wurtzite GaN, Ga_N, charge -1, spin 1/2, about Cs symmetry, nucleus: Ga with 4 Ga at 2.20 to 2.26 Å, part of the defect and with the most spin by DD-PBE0 on HSE06 geometries → quadrupole coupling eQVzz/h of ⁶⁹Ga 77.1 MHz, net spin on the atom (in its Voronoi cell) 0.332 electrons